Calculated properties

WNbFe (#74) by AM05 => density of states within about 0.2 eV of the Fermi energy 1.151 states/eV per atom, spin polarization near the Fermi level -14.21 %, maximum local spin moment 1.176 μ_B
Na₂LiAsSe₄ (#82) by hybrid DFT (HSE06) => computed minimum direct energy gap 1.904 eV
WMoSn (#139), biaxial ε∥ = +0.5%, (001) plane by DFT (PBEsol) => volume 18 Å³ per atom
monoclinic HfO2 (P21/c), +3.38% shear strain between [001] and [010] by DFT (PBEsol) => static dielectric constant 18; vs experiment: unstrained HfO2 (monoclinic, P21/c): static permittivity = 18 (298 K, approximate)
La₂MnZnN (#123) by DFT (r2SCAN) => density of states within about 0.4 eV of the Fermi energy 0.569 states/eV per atom, maximum local spin moment 3.143 μ_B
BaMg₂O₃ (#71), at a pressure of 4 GPa by DD-r²SCANH => computed energy band gap 6.1 eV
CoBiTe (#31) by hybrid DFT (HSE06) => E_form -0.1 eV atom⁻¹
CoRhAg₂Te₈ (#12) by MS1 => E_form -0.2 eV atom⁻¹
LaZn4Si3 (P4/mmm) by DFT (PBEsol) => E_form -0.3 eV atom⁻¹
MoGaOCl₄ (#5) by r²SCAN+rVV10 (remark: doubtful: it includes the strain energy of another functional's geometry) => E_form -1.3 eV atom⁻¹
Tl2PtF6 (Fm-3m), on the lattice of Cs2PtF6 by hybrid DFT (HSE06) => mean nearest-neighbour distance 2.237 Å, mean Tl-site bond distance (CN = 12) 3.262 Å
YAgP (#187) by DFT (LDA) => E_form -0.9 eV atom⁻¹
ordered InAs₀.₂₅P₀.₂₅Sb₀.₅ (#8), applied [010]–[100] shear of +1.2% by r²SCAN0 => computed energy band gap 1.2 eV
ordered LiTe₀.₇₅S₀.₂₅ (#1) by DFT (PBEsol) => orientationally averaged effective hole mass (harmonic average) 0.584 mₑ, shear modulus (VRH average) 11.15 GPa, isotropic Young's modulus in the Voigt–Reuss–Hill (VRH) scheme 29.37 GPa, highest zone-center phonon frequency of the computed cell 365.6 cm-1, ΔE_mix vs. P1̄ LiS and P1̄ LiTe 24.89 meV atom⁻¹, Poisson's ratio (Hill) 0.317
Zr₂C (#166) by AM05 => density of states within about 0.2 eV of the Fermi energy 0.494 states/eV per atom, mean Fermi speed 4.028 10⁵ m/s
Rb₂ZrBr₅I (#107) by GW (G0W0@PBE) => computed minimum direct energy gap 4.447 eV
WRuAl₂ (#63) by DFT (r2SCAN) => volume 14 Å³ per atom
ordered In₁.₅Al₀.₅S₃ (#8) by HSE06+D3(BJ) => volume 22 Å³ per atom
KNa₂POS₃ (#8), under biaxial strain of +4.5% in the (001) plane, other dimensions fixed by revM06 => computed energy band gap 5.3 eV
ordered K₁.₅Rb₀.₅AuSb (#6) by DFT (PBEsol) => mean Au-site bond distance (CN = 2) 2.648 Å
AlBN₂ (#160), uniaxial strain ε = -0.75% along [0001] by DFT (PBEsol) => strain energy Es 0.969 meV atom⁻¹, uniaxial tensile stress (negative in compression) -4.954 GPa
Sc₄As₃Se (#65) by DFT (r2SCAN) => E_form -1.7 eV atom⁻¹
RhAl₃ (#63) by PET-OMat-S (machine-learned potential) (remark: without LO-TO splitting) => ω_max(Γ) 394 cm-1
chalcostibite CuSbS₂ (#62), biaxial ε∥ = +2.4%, (100) plane by N12-SX => computed energy band gap 1.4 eV; vs experiment: unstrained CuSbS2 (Pnma): band gap = 1.5 eV (approximate)
LaNiAl₄Ge₂ (#166), biaxial ε∥ = -2%, (0001) plane by DFT (r2SCAN) => lattice parameter a 4.040 Å, c 32.12 Å, density 4.946 g/cm³, mean nearest-neighbour distance 2.523 Å, shortest center-to-vertex distance in the Ge coordination polyhedron 2.534 Å, distance from germanium to the furthest atom in its first coordination sphere 3.051 Å
NbNi₃ (#223) by PET-OMat-S (machine-learned potential) (remark: without LO-TO splitting) => ω_max(Γ) 354 cm-1
Au₂Al (#194) by hybrid DFT (HSE06) (remark: doubtful: it relaxed to a cell whose proportions differ from the given one's by over 8%) => wavenumber of the lowest-lying optical phonon at the Brillouin zone centre (negative if imaginary) 38.14 cm-1
Cd₂SnPbGe₂P₂As₂ (#1) by PET-OMAD-S (machine-learned potential) => transverse acoustic velocity vT in polycrystalline form 1.871 km/s, Debye temperature from elastic constants 216.7 K
MgLaCd2 (R-3m), on the lattice of MgLaAg2 by hybrid DFT (HSE06) => computed energy band gap 0.0 eV
In3B2P3As2 (Imm2) by r²SCANh => volume 20 Å³ per atom
TaNbV2C2 (P3m1) by DFT (PBEsol) => electrical resistivity at 300 K 34 μΩ-cm
CaTl₂I₄ (#12) by DFT (PBEsol) => lattice parameter a 14.76 Å, lattice parameter b 4.598 Å, c 9.387 Å, density 5.664 g/cm³, mean nearest-neighbour distance 3.170 Å, conventional-cell β 118.3 °